First-principles data

C10H6N2O4S2 (P2_1/c, no. 14)
functional: r²SCAN+rVV10
effective mass of electrons: 5.40 m_e

K3Bi3PuS8 (R-3m, no. 166)
functional: r²SCAN+rVV10
effective mass of electrons: 11.00 m_e

C3H4BrCdN3S (P2_1/c, no. 14)
functional: r²SCAN+rVV10
effective mass of electrons: 1.40 m_e

CaIn2S4 (Cccm, no. 66)
functional: r2SCAN
effective mass of electrons: 0.51 m_e

RbCeCdSe3 (Cmcm, no. 63)
functional: r²SCAN+rVV10
effective mass of electrons: 23.00 m_e

BaSrGeO4 (P212121)
functional: r2SCAN
effective mass of electrons: 0.42 m_e

Cd2UF8 (I-42m, no. 121)
functional: r²SCAN+U
effective mass of electrons: 18.00 m_e

Rb2PaMoO6 (I4/mmm, no. 139)
functional: r2SCAN
effective mass of electrons: 1.50 m_e

MnSnWO6 (P-31c, no. 163)
functional: r²SCAN+U
effective mass of electrons: 0.87 m_e

Tl3ScSb2Se6 (C2/m, no. 12)
functional: r²SCAN+rVV10
effective mass of electrons: 0.27 m_e

Tl2InI3 (Immm, no. 71)
functional: r²SCAN+rVV10
effective mass of electrons: 0.31 m_e

Na3PtPu3S8 (R-3m, no. 166)
functional: r2SCAN
effective mass of electrons: 0.67 m_e

ThS2Br2 (C2/m)
functional: r²SCAN+rVV10
effective mass of electrons: 3.00 m_e

YCrNpO6 (P-31c, no. 163)
functional: r2SCAN
effective mass of electrons: 7.10 m_e

LiPdRhO4 (Imma, no. 74)
functional: r2SCAN
effective mass of electrons: 0.70 m_e

ordered Cs0.5Rb0.375Na0.125F (R-3m, no. 166)
functional: r2SCAN
effective mass of electrons: 0.46 m_e

Tl2Ac2HfS6 (C2/m, no. 12)
functional: r²SCAN+rVV10
effective mass of electrons: 0.63 m_e

Tl6O2Se (P31m, no. 157)
functional: r²SCAN+rVV10
effective mass of electrons: 0.36 m_e

Ba2HoSbO6 (Fm-3m, no. 225)
functional: r2SCAN
effective mass of electrons: 0.41 m_e

Li2BaGeTe4 (I-42m, no. 121)
functional: r²SCAN+rVV10
effective mass of electrons: 0.32 m_e

Cs2ZnP2Se6 (P-1, no. 2)
functional: r²SCAN+rVV10
effective mass of electrons: 0.78 m_e

Cs5AuO2(CO3) (Pmm2, no. 25)
functional: r²SCAN+rVV10
effective mass of electrons: 1.30 m_e

C5H6ClN3O2 (P-1, no. 2)
functional: r²SCAN+rVV10
effective mass of electrons: 4.90 m_e

SnS (R3m)
functional: r²SCAN+rVV10
effective mass of electrons: 0.13 m_e
experiment: SnS (orthorhombic, Pnma): electron mass = 0.45 m_e (density-of-states)

Rb2BaZn2O4 (C2/m, no. 12)
functional: r2SCAN
effective mass of electrons: 0.40 m_e

BaMgH4 (Cmcm, no. 63)
functional: r2SCAN
effective mass of electrons: 0.79 m_e

La2Bi2Ti3O12 (I4/mmm)
functional: r2SCAN
effective mass of electrons: 0.65 m_e

CH6MnN10 (P21/c)
functional: r²SCAN+rVV10
effective mass of electrons: 3.00 m_e

K2SrCu2Cl6 (C2/m, no. 12)
functional: r²SCAN+rVV10
effective mass of electrons: 0.50 m_e

ordered Cs0.5Rb0.5EuBi (P4mm, no. 99)
functional: r²SCAN+rVV10
effective mass of electrons: 0.58 m_e

LiAg2AsO4 (I-4)
functional: r2SCAN
effective mass of electrons: 0.39 m_e

Ca2GdOsO6 (C2/m, no. 12)
functional: r2SCAN
effective mass of electrons: 0.90 m_e